First-principles data

According to HSE06 (relaxed in HSE06), amorphous Ga-Zn-O (Ga:Zn = 1:2) containing one interstitial O2 molecule (εF at the CBM, chemical potential taken from O2 gas) (remark: a learned potential made the glass; not checked against measurements, and a related check on crystals missed; without dispersion) has a standard deviation of the formation energy across sites adjacent to voids in charge state 0 of 0.32 eV, a standard deviation of the formation energy across sites adjacent to voids in charge state -1 of 0.39 eV and a standard deviation of the formation energy across sites adjacent to voids in charge state -2 of 0.37 eV.
According to HSE06 (relaxed in HSE06), interstitial molecular O2 in amorphous In-Ga-Zn-O with In:Ga:Zn of 1:1:2 (εF at the CBM, chemical potential taken from O2 gas) (remark: a learned potential made the glass; not checked against measurements, and a related check on crystals missed; without dispersion) has a standard deviation of the formation energy across sites adjacent to voids in charge state -1 of 0.49 eV.
According to HSE06 (relaxed in HSE06), a single added water, H₂O or 2OH, in amorphous Ga–Zn–O (Ga:Zn = 5:1 at.) (relative to water vapour, EF at the CBM) (remark: a learned potential made the glass; not checked against measurements, and a related check on crystals missed; without dispersion) has a SD of ΔHf over void-adjacent sites, q = 0, 2 OH of 0.39 eV and a site-to-site scatter (1σ) of the formation energy next to voids, q = 0, molecular of 0.41 eV.
At the HSE06 (relaxed in HSE06) level, a single added water, H₂O or 2OH, in amorphous In–Ga–O (In:Ga = 1:5 at.) (relative to water vapour, EF at the CBM) (remark: a learned potential made the glass; not checked against measurements, and a related check on crystals missed; without dispersion) shows a SD of ΔHf over void-adjacent sites, q = 0, 2 OH of 0.29 eV and a site-to-site scatter (1σ) of the formation energy next to voids, q = 0, molecular of 0.22 eV.